Simulation summary

bare Si(100), with buckled dimers (p(2×2)), band of the Hf-Cl stretch of Cl bonded to Hf (mixed with the motion of the slab's own bonds; the lower in wavenumber of 2 such; one mode per cell) at the reacting site after the step HfCl4 → HfCl3* + Cl*, 1.2 nm² cell | rev-vdW-DF2 (remark: the product may have lower forms) | mean length of the stretching bonds 2.388 Å
reaction SeBr$_{4}$(g) + e⁻ → SeBr$_{3}$⁺(g) + Br(g) + 2e⁻ | r2SCAN-D4//ωB97X-D3(BJ) (remark: not checked against measurements) | thermochemical threshold energy at 0 K 9.34 eV
Cu$_{2}$O(100) with 5.6 bridging OH/nm² (model of native copper oxide), reaction [C4H9O3P]H* + HfCl4 → [C4H9O3P]HfCl3* + HCl at a full inhibitor layer of butylphosphonic acid (bound by BuPO3H2 + OH* → PC4H10O3* + H2O; 5.6 per nm²), less one molecule per cell,, lateral cell area: 1.43 nm² | rev-vdW-DF2//r2SCAN+rVV10 (remark: not checked against measurements; a chelated product may be lower; the reference layer relaxed to a lower form) | reaction energy (from the separated reactants to the separated products) 1.04 eV
amorphous InGaZnO$_{4}$ generated with a cooling rate of 3 K/ps, Zn atom (bonded to 4 O at 1.98 to 2.01 Å), quenched sample no. 8, free of defects | LAK on r2SCAN geometries (remark: such values missed their lab check; a learned potential made the glass) | quadrupole coupling C_Q of ⁶⁷Zn -12.6 MHz
gaseous InOI, name: iodooxoindium | PBE0-D3(BJ)//ωB97X-D3(BJ) (remark: not checked against measurements; probably a little low, as the bonds to iodine come out too short) | vertical electron affinity 1.07 eV | anion vertical detachment energy 3.00 eV
Pca2₁ ZrO$_{2}$ with 18.8% Ti on the cation sites, zero stress, single Zr$_{26}$Ti$_{6}$O$_{64}$ SQS, single domain, axis 1 ∥ long axis, axis 3 ∥ P (fluorite reference) | DFT-LDA (remark: not checked against measurements; uncertain, as one strain is very soft) | piezoelectric constant d31 -6.1 pm/V | piezoelectric constant d32 -3.6 pm/V | piezoelectric constant d15 -8.5 pm/V | piezoelectric constant d24 11.1 pm/V
baddeleyite-type HfO$_{2}$, pair made of a substitutional carbon impurity at the oxygen site and an interstitial hydrogen atom, O site with Hf coordination number 4 and average bond distance 2.20 Å, supercell moment 1 μB for charge -2, 0 μB for charge -3 | HSE06 hybrid DFT (remark: one charge is never the lowest (negative U); the pair isn't bound at some charges) | transition level above valence band (-2/-3) 3.16 eV | transition level below conduction band (-2/-3) 2.56 eV
beta-Si$_{3}$N$_{4}$, substitutional boron impurity at the silicon site, charge 0, spin 1/2, about Cs symmetry, nucleus: N with 3 Si at 1.74 to 1.75 Å, 2.81 Å from the atom with the most spin, mean of 2 alike | HSE06 hybrid DFT | isotropic ¹⁴N hyperfine coupling a 5.79 MHz | axial ¹⁴N hyperfine coupling b (A∥ = a + 2b) 4.88 MHz | quadrupole coupling eQVzz/h of ¹⁴N -1.52 MHz | field-gradient asymmetry η 0.08 | net spin on the atom (in its Voronoi cell) 0.084 electrons | net s spin on the atom (in its PAW sphere) 0.003 electrons
isolated neutral Na–Ti atom pair, lowest-lying state found, measured from the free-atom dissociation limit | scalar-relativistic Hartree-Fock (remark: not checked against measurements) | interaction energy (1.5 Å apart) 9.486 eV | interaction energy (1.6 Å apart) 6.955 eV | interaction energy (1.8 Å apart) 4.153 eV | interaction energy (2 Å apart) 2.770 eV | interaction energy (2.2 Å apart) 1.974 eV | interaction energy (2.4 Å apart) 1.422 eV
alpha-quartz SiO$_{2}$, substitutional tin impurity at the silicon site, charge -1, spin 1/2, about C1 symmetry, nucleus: Sn with 4 O at 1.98 to 2.07 Å, part of the defect and with the most spin | PBEsol on HSE06 geometries (remark: a lower, rearranged state exists) | net spin on the atom (in its Voronoi cell) 0.404 electrons
one Al atom on a suspended graphene membrane with two adjacent carbon atoms missing, at its most stable site | r2SCAN+rVV10 (remark: the spin state depends on the k-mesh) | Hirshfeld moment of Al 0.07 μB | net spin moment 1 μB
amorphous In-Zn oxide (In:Zn = 1:1), O atom (neighbours Zn at 2.03 Å (which has 4 O), In at 2.17 Å (5 O), In at 2.31 Å (4 O), In at 2.49 Å (5 O); 3.02 Å from the defect) at an O vacancy (charge +1; the missing O was bonded to 2 In and 1 Zn; nearest metals In at 2.0 Å, Zn at 2.1 Å, In at 2.3 Å, In at 3.1 Å and Zn at 3.8 Å) | HSE06 on r2SCAN geometries (remark: not checked against measurements; a learned potential made the glass; it may ionize in a larger cell; this form is never the stable one in HSE06) | isotropic ¹⁷O hyperfine coupling -66.1 MHz | principal ¹⁷O hyperfine value (smallest in size) -54.7 MHz | principal ¹⁷O hyperfine value (middle in size) -54.9 MHz | principal ¹⁷O hyperfine value (largest in size) -88.7 MHz
CH2C(CH)O adsorbed on Ru(0001) | RPBE//rev-vdW-DF2 (remark: the same calculation in rev-vdW-DF2 missed its lab check) | formation energy (against CH4(g), H2O(g) and H2(g)) 4.30 eV
RuAl (Pm$\bar{3}$m), step (edge ∥ [010]) on the (100) surface (Al termination), unreconstructed, one layer high, from the vicinal (301) surface with terraces 8.9 Å wide, second lowest-energy edge termination in PBEsol at midway chemical potentials, whose least coordinated atom is Al with 8 neighbours, with 0.5 fewer Al atoms per period than the crystal and its terraces would have | LDA on rescaled PBEsol geometries (remark: such dipoles came out smaller than the few measured ones) | step dipole moment per period (positive if it lowers the work function) -0.631 D
gas-phase dissociation HfCl2(OiPr) → HfCl(OiPr) + Cl | B2GP-PLYP-D3(BJ)//ωB97X-D3(BJ) (remark: not checked against measurements; the spin-orbit correction may lower a closed shell slightly too much) | bond dissociation energy at 0 K 5.10 eV
one Rh atom on free-standing monolayer 1H-MoS2 with a vacancy of one Mo and three of its S neighbours (cut from the upper face) | HSE06+rVV10 on r2SCAN+rVV10 geometries (remark: the same calculation in r2SCAN+rVV10 missed its lab check; the top is a crossing of two electronic states) | energy relative to the free atom (at the transition state for passing through) -6.01 eV | energy relative to an adatom on the pristine sheet (at the transition state for passing through) -3.37 eV